Simulation summary

r2SCAN meta-GGA run on Ge₇Ir₈Rh₈Sc₆ (space group Fm-3m) finished: modulus of rigidity (G) = 70 GPa, modulus of elasticity in tension = 188 GPa
r2SCAN meta-GGA run on C₇Re₁₀W₂ (space group R-3m) finished: modulus of rigidity (G) = 279 GPa, modulus of elasticity in tension = 684 GPa